Relaxed structures from a DFT study of the reaction OH* → H* + O* on Ni/Si-terminated NiSi(111) precovered with 13.0 O per nm²

They can include metastable forms and reference structures, such as a clean host or a free molecule. Learned potentials proposed many of the starting structures, and made any amorphous part.

A slab (Ni42O15Si48), relaxed in rev-vdW-DF2 with the first 51 atoms held:
105
Lattice="12.2077 0 0 -3.6401 9.4845 0 0 0 22.5" pbc="T T F"
Si 10.925 0.632 6
Si 5.643 3.794 6
Si 0.36 6.955 6
Ni 10.224 2.833 6.214
Ni 4.942 5.995 6.214
Ni -0.341 9.156 6.214
Si 5.426 0.475 6.349
Si 0.144 3.637 6.349
Si 7.069 6.798 6.349
Si 1.746 1.488 6.425
Si 8.671 4.65 6.425
Si 3.389 7.811 6.425
Ni 3.874 2.291 6.56
Ni -1.409 5.453 6.56
Ni 5.516 8.614 6.56
Si 8.455 1.331 6.774
Si 3.172 4.492 6.774
Si -2.11 7.654 6.774
Ni 6.365 2.25 7.511
Ni 1.083 5.412 7.511
Ni 8.008 8.573 7.511
Ni -0.119 1.743 7.78
Ni 6.806 4.905 7.78
Ni 1.523 8.066 7.78
Si 9.998 2.662 8.517
Si 4.716 5.824 8.517
Si -0.567 8.985 8.517
Ni 2.372 1.702 8.731
Ni 9.297 4.863 8.731
Ni 4.015 8.025 8.731
Si 6.102 0.357 8.942
Si 4.499 2.505 8.866
Si 0.82 3.518 8.942
Si -0.783 5.667 8.866
Si 7.745 6.68 8.942
Si 6.142 8.828 8.866
Ni 8.229 1.16 9.077
Ni 2.947 4.321 9.077
Ni -2.336 7.483 9.077
Si 0.603 0.2 9.291
Si 7.528 3.361 9.291
Si 2.246 6.522 9.291
Ni 10.721 1.119 10.028
Ni 5.438 4.28 10.028
Ni 0.156 7.441 10.028
Ni 4.236 0.612 10.297
Ni -1.046 3.773 10.297
Ni 5.879 6.934 10.297
Si 2.147 1.531 11.033
Si 9.072 4.692 11.033
Si 3.789 7.854 11.033
Ni 1.473 3.696 11.078
Ni 8.386 6.846 11.229
Ni 6.673 0.526 11.449
Si -0.077 5.49 11.378
Si 7.012 8.621 11.419
Si 8.815 1.383 11.466
Ni 7.288 3.117 11.543
Si 3.55 4.475 11.5
Ni 2.072 6.294 11.547
Si -1.678 7.673 11.531
Si 5.172 2.312 11.605
Si 6.678 5.334 11.742
Ni -3.082 9.457 11.669
Si 1.282 8.591 11.758
Si -0.239 2.871 12.342
Ni 4.483 6.308 12.422
Ni 9.75 3.194 12.501
Ni 2.974 0.009 12.569
Ni 10.761 1.021 12.608
Ni 5.133 8.783 12.569
Ni 3.207 2.591 12.72
Ni -1.874 5.736 12.724
Ni 0.242 7.076 13.042
Ni 5.351 4.12 13.098
Ni 0.996 4.562 13.301
Ni 6.618 6.888 13.436
Ni 8.203 4.844 13.471
Si 2.501 7.074 13.714
Si 2.939 9.472 13.794
Si 0.38 0.287 14
O 8.124 0.155 14.439
Si 3.853 1.05 14.539
O 10.96 0.258 14.559
Si 4.654 5.658 14.649
Si 8.554 6.729 14.607
O 5.53 0.947 14.654
Si 9.59 3.346 14.707
O -2.592 8.186 14.738
Si -0.794 7.882 14.819
Si 1.68 2.99 14.945
O 0.909 1.508 14.971
O 3.075 6.123 14.98
Si 9.498 0.438 15.321
O 3.266 2.486 15.264
Si -0.088 4.989 15.252
O -0.304 9.274 15.545
O -1.482 4.156 15.557
O 9.349 2.013 15.711
Si 6.44 7.194 15.748
O -0.503 6.548 15.794
O 1.071 4.053 16.091
O 5.387 5.971 16.114
O 7.987 6.807 16.204
O 5.921 8.656 16.368
